DFT results

* β-Ga2O3 (C2/m), pair made of a N-for-O substitution and a vacant O site, O sites: CN = 3 to Ga, d_avg = 1.91 Å, and CN = 4 to Ga, d_avg = 2.01 Å, M = 0 μB (q = +1), 1 μB (q = 0), metastable at q = +1: DD-r2SCAN (remark: one charge is never the lowest (negative U); one vibration describes it poorly; the host also self-traps holes; such barriers missed their lab check, and real ones can be far lower) hole capture barrier E_b (classical, CCD, initial charge state q = 0) 1.55 eV